Within PET-MAD-S 1.6 (machine-learned potential), La1 Si1 Y1 (100) (I4/mmm) (6.7 Å thick film) is found to have a surface energy γ of 1.06 J m-2.